1. KLiO in F-43m: GW (G0W0@PBEsol) calculated E_gap 3.85 eV